Simulation summary

LC-ωPBE-D3(BJ)/SMD//B3LYP-D4 run on the aqueous cleavage of the Ge-O bond of Ge(OH)3-OGe(OH)3 (a cluster model of GeO2) by HF2⁻, 4 further explicit waters, etchant at 1 mol/L, associative path (remark: this method missed its lab check; the change with temperature is unreliable) finished: log10 of the Eyring rate per bond in s⁻¹ (80 °C, 1 mol/L of etchant) = 6.9
ωB97M-V/C-PCM//B3LYP-D4 run on H₃PO₄ attack on a Si(OH)F₂-OSiH₃ cluster representing SiO₂ with Si–O bond rupture in aqueous medium, 2 further explicit waters, etchant at 1 mol/L, associative path (remark: this method missed its lab check; the change with temperature is unreliable) finished: log10 of the Eyring rate per bond in s⁻¹ (80 °C, 1 mol/L of etchant) = 4.1, log10 of the Eyring rate per bond in s⁻¹ (160 °C, 1 mol/L of etchant) = 3.9
r2SCAN-D4/SMD//B3LYP-D4 run on attack of HF(aq) that breaks the Si–N bond of Si(NH₂)₃-NH₂ (a cluster representing silicon nitride), 1 further explicit water, etchant at 1 mol/L, associative path (remark: this method missed its lab check; the change with temperature is unreliable; ωB97M-V's Si-N barriers are far below those from measured etch rates) finished: log10 of the Eyring rate per bond in s⁻¹ (80 °C, 1 mol/L of etchant) = 10.3
r2SCAN-D4/SMD//B3LYP-D4 run on HF-mediated Si–N bond breaking with H₃O⁺ participation in the SiF₃-NHSi(NH₂)₃ cluster model of SiN_x in aqueous media, 3 further explicit waters, etchant at 1 mol/L, its parts already together, associative path (remark: this method missed its lab check; the change with temperature is unreliable; ωB97M-V's Si-N barriers are far below those from measured etch rates) finished: log10 of the Eyring rate per bond in s⁻¹ (80 °C, 1 mol/L of preassociated etchant) = 8.0